Relaxed structures from a DFT study of Ce on Al's site in ScAl7N8 (Cm)

They can include metastable forms and reference structures, such as a clean host or a free molecule. Learned potentials proposed many of the starting structures, and made any amorphous part.

A periodic cell (Al27CeN32Sc4, charge +2, net moment 1 μB), relaxed in DD-RSH-CAM with forces of up to 0.17 eV/Å left:
64
Lattice="-5.0116 6.3218 5.4805 5.0116 6.3218 -5.4805 -5.0257 6.3218 -5.484" pbc="T T T"
Al 0.017 11.054 -8.176
N -0.635 9.46 -7.391
Al -2.524 9.479 -7.32
Al -2.454 12.643 -7.292
N -0.542 12.643 -7.283
Al -2.524 15.807 -7.32
Sc -5.002 6.321 -5.465
N 2.17 6.321 -5.46
Al -4.986 9.461 -5.477
N -3.051 9.494 -5.467
N 2.052 9.457 -5.469
Sc -0.004 9.558 -5.457
N -2.991 12.643 -5.479
Al -4.986 15.825 -5.477
N -3.05 15.792 -5.467
N -5.628 10.939 -4.554
N -5.628 14.346 -4.554
Al -2.545 7.95 -4.49
Al 2.622 7.942 -4.504
N -5.54 7.991 -4.469
Al -2.482 11.092 -4.549
N -0.612 11.18 -4.486
Al -2.482 14.194 -4.548
N -5.54 17.295 -4.469
N -0.655 7.955 -4.383
Al -4.96 10.925 -2.862
Al -4.961 14.36 -2.862
N -3.098 4.721 -2.69
Al 0.043 4.722 -2.652
N 1.947 4.751 -2.718
Al -4.994 7.909 -2.696
N -3.098 7.921 -2.69
Al 0.043 7.919 -2.652
N 1.947 7.89 -2.718
N -3.083 11.058 -2.716
Al 0.009 11.066 -2.744
N -3.083 14.228 -2.716
N -5.678 12.643 -2.263
N -0.617 6.321 -1.935
N -5.646 9.503 -1.91
Al -7.633 12.643 -1.937
Al -2.417 12.643 -1.876
N -0.552 12.642 -1.925
N -0.533 3.136 -1.801
Al -2.44 3.153 -1.804
Al -2.511 6.321 -1.831
Al -2.439 9.489 -1.804
N -0.533 9.506 -1.801
Ce -5.097 12.644 -0.063
Al -4.988 6.321 0.039
N -3.032 6.321 0.021
Sc -0.023 6.321 0.01
Sc -5.016 9.405 0.023
N -2.96 9.507 0.011
N -7.844 12.642 -0.032
Al -2.476 4.717 0.929
Al -2.476 7.925 0.929
N -5.624 7.784 0.994
Al -7.557 11.014 0.99
Al -2.389 11.022 0.976
N -5.666 11.008 1.098
N -3.107 4.723 2.729
Al -5.003 7.897 2.737
N -3.107 7.919 2.73

A periodic cell (Al27CeN32Sc4, charge +1), relaxed in DD-RSH-CAM with forces of up to 0.17 eV/Å left:
64
Lattice="-5.0116 6.3218 5.4805 5.0116 6.3218 -5.4805 -5.0257 6.3218 -5.484" pbc="T T T"
Al 0.019 11.042 -8.184
N -0.642 9.459 -7.406
Al -2.526 9.474 -7.328
Al -2.463 12.643 -7.307
N -0.547 12.643 -7.293
Al -2.526 15.811 -7.328
Sc -5.012 6.321 -5.482
Ce -0.023 6.32 -5.469
N 2.243 6.321 -5.464
Al -4.984 9.474 -5.466
N -3.057 9.507 -5.479
N 2.048 9.453 -5.472
Sc -0.015 9.563 -5.477
N -2.995 12.643 -5.494
Al -4.985 15.812 -5.466
N -3.058 15.779 -5.479
N -5.62 10.948 -4.557
Al -2.487 11.095 -4.551
Al -2.487 14.191 -4.551
N -5.621 14.337 -4.557
Al 2.644 7.947 -4.511
N -5.527 7.995 -4.473
Al -2.558 7.957 -4.495
N -0.611 11.183 -4.493
N -5.528 17.29 -4.473
N -0.688 8.013 -4.371
Al -5.004 11.009 -2.825
Al -5.004 14.276 -2.825
N -3.102 4.715 -2.681
Al 0.023 4.7 -2.658
N 1.935 4.751 -2.735
Al -4.993 7.921 -2.704
N -3.101 7.926 -2.681
Al 0.023 7.942 -2.657
N 1.934 7.891 -2.735
N -3.091 11.062 -2.728
Al 0.024 11.079 -2.748
N -3.091 14.223 -2.728
N -5.641 12.642 -2.089
N -0.618 6.321 -1.963
N -5.654 9.504 -1.926
Al -7.532 12.642 -1.919
Al -2.42 12.643 -1.887
N -0.56 12.643 -1.943
Al -2.447 3.138 -1.812
N -0.537 3.117 -1.792
Al -2.515 6.321 -1.841
Al -2.447 9.504 -1.812
N -0.537 9.525 -1.793
Al -4.991 6.321 0.031
N -3.032 6.321 0.016
Sc -0.029 6.321 -0.011
Sc -5.027 9.401 0.004
N -2.964 9.51 0.009
N -7.86 12.643 -0.003
Al -2.465 4.715 0.929
Al -2.465 7.926 0.929
N -5.623 7.781 0.988
Al -7.569 11.007 0.986
Al -2.368 11.017 0.969
N -5.699 10.951 1.109
N -3.097 4.73 2.727
Al -4.987 7.885 2.732
N -3.097 7.911 2.727

A periodic cell (Al27CeN32Sc4, net moment 1 μB), relaxed in DD-RSH-CAM:
64
Lattice="-5.0116 6.3218 5.4805 5.0116 6.3218 -5.4805 -5.0257 6.3218 -5.484" pbc="T T T"
Al 0.021 11.03 -8.171
N -0.652 9.45 -7.409
Al -2.531 9.47 -7.329
Al -2.473 12.636 -7.309
N -0.557 12.637 -7.293
Al -2.531 15.803 -7.33
Ce 0.026 6.317 -5.475
N 2.416 6.315 -5.463
N 2.049 9.44 -5.468
Al -4.978 9.467 -5.467
N -3.065 9.506 -5.485
Sc -0.024 9.537 -5.471
N -2.997 12.636 -5.491
Al -4.978 15.806 -5.467
N -3.064 15.766 -5.485
N -5.624 10.933 -4.57
Al -2.486 11.083 -4.551
Al -2.486 14.19 -4.551
N -5.624 14.34 -4.57
Al -2.562 7.942 -4.496
Al 2.672 7.941 -4.51
N -5.503 8.01 -4.454
N -0.614 11.178 -4.505
N -5.503 17.264 -4.454
N -0.728 8.074 -4.333
Al -5.024 11.018 -2.829
Al 0.024 11.065 -2.761
Al -5.024 14.255 -2.829
N -3.108 4.711 -2.665
Al 0.004 4.685 -2.666
N 1.928 4.747 -2.739
Al -4.99 7.922 -2.69
N -3.108 7.919 -2.665
Al 0.004 7.945 -2.666
N 1.928 7.882 -2.739
N -3.095 11.059 -2.727
N -3.095 14.214 -2.727
N -5.686 12.637 -2.174
N -0.54 12.636 -1.979
N -0.617 6.315 -1.949
N -5.663 9.502 -1.928
Al -7.54 12.637 -1.918
Al -2.395 12.637 -1.887
Al -2.449 3.13 -1.81
N -0.541 3.099 -1.78
Al -2.513 6.315 -1.835
Al -2.449 9.5 -1.809
N -0.541 9.531 -1.78
Al -4.994 6.314 0.027
N -3.036 6.315 0.02
Sc -0.032 6.315 0
Sc -5.035 9.413 0.01
N -2.963 9.512 0.012
N -7.919 12.636 -0.007
Sc -0.06 12.637 0
Al -2.467 4.704 0.928
Al -2.467 7.926 0.928
N -5.625 7.773 0.976
Al -7.574 11.009 0.985
Al -2.339 11.011 0.971
N -5.739 10.877 1.147
N -3.106 4.714 2.72
Al -4.988 7.886 2.719
N -3.107 7.916 2.719

A periodic cell (Al27CeN32Sc4, charge -1, net moment 2 μB), relaxed in DD-RSH-CAM with forces of up to 0.26 eV/Å left:
64
Lattice="-5.0116 6.3218 5.4805 5.0116 6.3218 -5.4805 -5.0257 6.3218 -5.484" pbc="T T T"
Al 0.012 11.047 -8.16
N -0.67 9.484 -7.419
Al -2.537 9.483 -7.328
Al -2.476 12.643 -7.303
N -0.569 12.642 -7.289
Al -2.537 15.802 -7.328
Sc -0.02 9.437 -5.475
Al -4.976 9.462 -5.464
N -3.065 9.501 -5.481
N 2.07 9.454 -5.466
N -2.98 12.643 -5.479
Al -4.976 15.823 -5.464
N -3.065 15.785 -5.481
Sc -5.043 12.643 -5.432
N -5.622 10.923 -4.565
Al -2.466 11.071 -4.555
Al -2.466 14.214 -4.555
N -5.622 14.363 -4.565
Al -2.566 7.916 -4.489
Al 2.673 7.945 -4.515
N -0.597 11.153 -4.528
N -5.498 8.009 -4.448
N -5.498 17.276 -4.448
N -0.767 8.031 -4.277
Al -5.03 11 -2.817
Al 0.032 11.057 -2.784
Al -5.03 14.285 -2.818
Al -0.006 4.717 -2.654
N 1.922 4.761 -2.738
Al -4.999 7.916 -2.679
Al -0.006 7.924 -2.654
N 1.922 7.88 -2.739
N -3.089 11.062 -2.728
N -3.089 14.223 -2.728
N -3.123 4.725 -2.649
N -3.123 7.916 -2.649
N -5.704 12.643 -2.235
N -0.518 12.643 -2.021
N -0.617 6.321 -1.876
N -5.682 9.479 -1.94
Al -7.547 12.643 -1.918
Al -2.363 12.643 -1.913
Al -2.442 3.146 -1.808
N -0.533 3.105 -1.777
Al -2.51 6.321 -1.816
Al -2.442 9.496 -1.808
N -0.533 9.537 -1.777
Ce -4.892 12.643 -0.101
Al -4.996 6.321 0.03
N -3.036 6.321 0.033
Sc -5.032 9.527 0.005
N -2.942 9.509 0.014
N -7.962 12.643 -0.025
N -2.515 12.642 -0.007
Sc -0.091 12.642 -0.021
Al -2.467 4.709 0.928
Al -2.467 7.933 0.928
N -5.608 7.811 0.952
Al -7.578 11.047 0.992
Al -2.339 11.018 0.965
N -5.778 10.933 1.203
N -3.103 4.712 2.718
Al -4.98 7.907 2.697
N -3.103 7.93 2.718

A periodic cell (Al27CeN32Sc4, charge -2, net moment 3 μB), relaxed in DD-RSH-CAM with forces of up to 0.13 eV/Å left:
64
Lattice="-5.0116 6.3218 5.4805 5.0116 6.3218 -5.4805 -5.0257 6.3218 -5.484" pbc="T T T"
Al -0.007 11.04 -8.153
N -0.656 9.462 -7.397
Al -2.528 9.477 -7.324
Al -2.471 12.643 -7.311
N -0.573 12.643 -7.284
Al -2.528 15.808 -7.324
Sc 0.032 9.37 -5.457
Al -4.997 9.459 -5.454
N -3.087 9.499 -5.49
N 2.125 9.513 -5.493
N -2.955 12.643 -5.479
Al -4.997 15.827 -5.454
N -3.087 15.787 -5.49
Sc -5.012 12.643 -5.427
Al 2.607 7.946 -4.567
N -5.6 10.936 -4.552
Al -2.446 11.052 -4.572
Al -2.446 14.233 -4.572
N -5.6 14.349 -4.551
Al -2.606 7.915 -4.491
N -0.575 11.13 -4.546
N -5.535 8.019 -4.432
N -5.535 17.266 -4.432
N -0.834 8.05 -4.226
Al -5.014 11.014 -2.807
Al 0.043 11.055 -2.795
Al -5.014 14.271 -2.807
N 1.922 4.758 -2.733
Al -5.018 7.923 -2.673
N 1.922 7.884 -2.733
N -3.072 11.048 -2.748
N -3.072 14.237 -2.748
N -3.147 4.738 -2.645
Al -0.005 4.714 -2.648
N -3.147 7.904 -2.645
Al -0.005 7.927 -2.647
N -5.686 12.642 -2.215
N -0.513 12.643 -2.052
N -0.618 6.321 -1.864
N -5.667 9.501 -1.917
Al -7.537 12.643 -1.903
Al -2.365 12.643 -1.936
N -0.523 3.097 -1.774
Al -2.429 3.165 -1.825
Al -2.519 6.321 -1.809
Al -2.429 9.477 -1.825
N -0.523 9.545 -1.774
N -2.466 12.642 -0.061
Al -4.994 6.321 0.032
N -3.034 6.321 0.042
N -2.887 9.45 -0.013
Sc -4.98 9.593 0.024
N -7.987 12.643 -0.028
Ce -4.925 12.643 -0.047
Sc -0.166 12.643 -0.019
Al -2.444 4.725 0.928
N -5.587 7.834 0.935
Al -2.444 7.917 0.928
Al -2.405 11.017 0.914
Al -7.617 11.049 0.989
N -5.846 10.913 1.254
N -3.091 4.716 2.716
Al -4.969 7.909 2.685
N -3.091 7.926 2.716

A periodic cell (Al27CeN32Sc4, charge -3, net moment 2 μB), relaxed in DD-RSH-CAM with forces of up to 0.29 eV/Å left:
64
Lattice="-5.0116 6.3218 5.4805 5.0116 6.3218 -5.4805 -5.0257 6.3218 -5.484" pbc="T T T"
Al -0.016 11.056 -8.169
N -0.696 9.519 -7.43
Al -2.546 9.487 -7.334
Al -2.483 12.643 -7.321
N -0.582 12.642 -7.292
Al -2.546 15.798 -7.334
Ce 0.118 6.32 -5.456
Sc 0.047 9.361 -5.512
N -3.098 9.502 -5.502
N 2.149 9.527 -5.489
N -2.953 12.643 -5.491
N -3.098 15.783 -5.502
Al -5.002 9.468 -5.439
Sc -5.01 12.642 -5.398
Al -5.002 15.817 -5.44
Al 2.609 7.949 -4.581
Al -2.432 11.046 -4.585
N -0.568 11.135 -4.562
Al -2.432 14.24 -4.585
Al -2.605 7.93 -4.491
N -5.581 10.938 -4.511
N -5.581 14.347 -4.512
N -5.532 8.009 -4.446
N -5.532 17.276 -4.446
N -0.849 8.111 -4.205
N -3.041 11.043 -2.775
Al 0.033 11.052 -2.81
N -3.042 14.243 -2.774
N 1.905 4.765 -2.747
Al -5.027 7.907 -2.689
N 1.904 7.877 -2.748
Al -5.004 11.014 -2.713
Al -5.005 14.271 -2.715
N -3.156 4.739 -2.639
Al -0.016 4.704 -2.642
N -3.156 7.902 -2.639
Al -0.016 7.937 -2.642
N -5.715 12.643 -2.228
N -0.517 12.643 -2.066
N -0.621 6.321 -1.855
N -5.708 9.443 -1.949
Al -7.533 12.643 -1.896
Al -2.372 12.642 -1.948
N -0.52 3.094 -1.76
Al -2.424 3.157 -1.829
Al -2.52 6.321 -1.802
Al -2.424 9.485 -1.83
N -0.52 9.548 -1.761
N -2.457 12.643 -0.07
Al -4.987 6.321 0.027
N -2.863 9.437 -0.009
Sc -4.964 9.604 -0.032
N -7.981 12.643 -0.014
Sc -0.166 12.643 -0.041
N -3.019 6.321 0.05
Al -2.425 4.726 0.947
N -5.58 7.829 0.919
Al -2.426 7.916 0.947
Al -2.403 11.015 0.9
Al -7.617 11.033 0.989
N -5.861 10.852 1.276
N -3.103 4.714 2.72
Al -4.979 7.912 2.671
N -3.103 7.928 2.72

A periodic cell (Al27CeN32Sc4, charge -3, net moment 2 μB), relaxed in DD-RSH-CAM with forces of up to 0.17 eV/Å left:
64
Lattice="-5.0116 6.3218 5.4805 5.0116 6.3218 -5.4805 -5.0257 6.3218 -5.484" pbc="T T T"
Al -0.014 11.044 -8.154
N -0.669 9.486 -7.402
Al -2.533 9.482 -7.322
Al -2.479 12.641 -7.313
N -0.584 12.633 -7.285
Al -2.543 15.794 -7.324
Sc 0.046 9.323 -5.463
N -3.097 9.495 -5.492
N 2.143 9.538 -5.498
N -2.953 12.642 -5.48
N -3.092 15.792 -5.485
Al -5.006 9.461 -5.442
Sc -5.009 12.636 -5.393
Al -4.999 15.829 -5.449
Al 2.591 7.951 -4.584
Al -2.435 11.042 -4.578
N -0.568 11.123 -4.555
Al -2.437 14.24 -4.574
Al -2.612 7.906 -4.488
N -5.589 10.931 -4.514
N -5.595 14.354 -4.543
N -5.542 8.008 -4.441
N -5.54 17.269 -4.433
N -0.862 8.054 -4.196
N -3.05 11.044 -2.763
Al 0.044 11.049 -2.806
Al -5.022 14.287 -2.786
N 1.916 4.758 -2.733
Al -5.035 7.904 -2.678
N 1.906 7.874 -2.735
Al -5.016 10.997 -2.732
N -3.069 14.24 -2.747
N -3.155 4.743 -2.645
Al -0.01 4.725 -2.647
N -3.165 7.897 -2.639
Al -0.017 7.916 -2.641
N -5.701 12.659 -2.238
N -0.498 12.645 -2.07
Al -2.347 12.638 -1.958
N -5.707 9.441 -1.937
Al -7.532 12.645 -1.894
N -0.519 3.101 -1.771
Al -2.424 3.173 -1.827
Al -2.52 6.321 -1.802
N -0.621 6.319 -1.829
Al -2.427 9.475 -1.83
N -0.517 9.546 -1.768
N -2.426 12.638 -0.083
Ce -4.834 12.669 -0.092
Al -4.997 6.322 0.034
N -3.031 6.321 0.048
N -2.874 9.432 -0.016
Sc -4.968 9.646 -0.014
N -8.006 12.644 -0.03
Sc -0.176 12.64 -0.032
Al -2.434 4.729 0.94
N -5.589 7.838 0.929
Al -2.443 7.915 0.932
Al -2.412 11.011 0.9
Al -7.605 11.064 0.988
N -5.848 10.935 1.266
N -3.092 4.714 2.722
Al -4.968 7.919 2.671
N -3.092 7.93 2.718

A periodic cell (Al27CeN32Sc4, charge -2, net moment 1 μB), relaxed in DD-RSH-CAM with forces of up to 0.15 eV/Å left:
64
Lattice="-5.0116 6.3218 5.4805 5.0116 6.3218 -5.4805 -5.0257 6.3218 -5.484" pbc="T T T"
Al -0.01 11.063 -8.17
N -0.702 9.525 -7.441
Al -2.55 9.497 -7.339
Al -2.479 12.643 -7.317
N -0.576 12.651 -7.29
Al -2.538 15.8 -7.322
Sc -0.004 9.383 -5.515
Al -4.974 9.465 -5.458
N -3.067 9.499 -5.486
N 2.095 9.489 -5.466
N -2.967 12.643 -5.489
N -3.088 15.784 -5.488
Sc -5.026 12.645 -5.412
Al -4.995 15.817 -5.449
N -5.605 10.924 -4.55
Al -2.447 11.065 -4.566
Al -2.451 14.227 -4.568
Al -2.56 7.909 -4.489
Al 2.665 7.965 -4.534
N -0.587 11.141 -4.536
N -5.596 14.351 -4.523
N -5.523 17.283 -4.457
N -5.504 8.02 -4.438
N -0.776 8.024 -4.25
N 1.898 4.771 -2.757
Al -5.018 10.991 -2.8
Al 0.034 11.047 -2.795
Al -5.022 14.289 -2.751
Al -0.029 4.723 -2.66
Al -5.004 7.919 -2.673
Al -0.008 7.919 -2.65
N 1.922 7.882 -2.745
N -3.072 11.054 -2.737
N -3.064 14.232 -2.747
N -3.148 4.734 -2.636
N -3.13 7.907 -2.649
N -5.716 12.618 -2.233
N -0.513 12.638 -2.033
N -0.623 6.321 -1.854
N -5.683 9.475 -1.925
Al -7.553 12.641 -1.907
Al -2.36 12.651 -1.928
N -0.528 3.102 -1.77
Al -2.44 3.151 -1.809
Al -2.517 6.32 -1.802
Al -2.428 9.481 -1.813
N -0.525 9.535 -1.772
Ce -4.877 12.625 -0.136
Al -4.999 6.32 0.036
N -3.033 6.316 0.046
N -2.884 9.45 0.005
Sc -4.978 9.575 0.008
N -7.981 12.642 -0.023
N -2.488 12.67 -0.029
Sc -0.121 12.65 -0.02
Al -2.456 4.715 0.939
N -5.596 7.822 0.943
Al -2.44 7.913 0.944
Al -2.383 11.017 0.921
Al -7.608 11.044 0.997
N -5.837 10.918 1.228
N -3.102 4.71 2.723
Al -4.981 7.908 2.687
N -3.105 7.928 2.723
